| formula | space group | system | method | remark | isotropic ⁴³Ca hyperfine coupling a [MHz] | axial ⁴³Ca hyperfine coupling b (A∥ = a + 2b) [MHz] |
|---|---|---|---|---|---|---|
| w-AlN | - | calcium–hafnium defect pair (Ca$_\text{Al}$–Hf$_\text{Al}$), charge -1, spin 1/2, about C1 symmetry, nucleus: Ca with 4 N at 2.19 to 2.24 Å, part of the defect, 3.11 Å from the atom with the most spin | r2SCAN on HSE06 geometries | the isotropic part lacks core polarization | 0.61 | -0.96 |
| alpha-Al2O3 | R-3c | Ca on Al's site, charge +1, spin 1, about C1 symmetry, nucleus: Ca with 6 O at 2.08 to 2.29 Å, part of the defect, 4.08 Å from the atom with the most spin | PBEsol on HSE06 geometries | the isotropic part lacks core polarization | -5.60 | 1.95 |